DFT results

We ran ωB97X-D3(BJ) on gaseous ReMe4⁻ (singlet, anion of: tetramethylrhenium) and found that its distance between the central Re atom and a coordinating C atom is 2.084 Å, its minimum C-Re-C angle is 100 ° and its largest ∠C–Re–C is 131 °.

When the reaction PH3(g) + H* → PH2* + H2(g) (exchange with a surface group; the two bonds swap partners) at a surface Si atom on Si(111):H (1.15 nm² surface cell) is calculated with rev-vdW-DF2//r2SCAN+rVV10 (remark: not checked against measurements), the E_ads of the unreacted molecule (negative = bound) is -0.13 eV, the energy change on going from the separated reactants to the separated products is -0.34 eV, the reaction energy to the adsorbed product state, referenced to the separated reactants, before desorption is -0.38 eV and the ΔE_des of the gaseous product is 0.04 eV.